- Au2In6Pd (No. 12), Immm ordering: r²SCAN calculated Eg 0.00 eV
- B3CFeMn3 (No. 6): AM05 calculated Eg 0.00 eV